- Ag2HgSiSe3Te [Cm], -1.5% biaxial strain in the (010) plane: HSE06 hybrid DFT a 8.374 Å, lattice constant b 8.511 Å, lattice parameter c 7.309 Å, theoretical density 6.228 g/cm3, mean nearest-neighbour distance 2.449 Å, shortest Se–neighbor distance in the first coordination shell 2.281 Å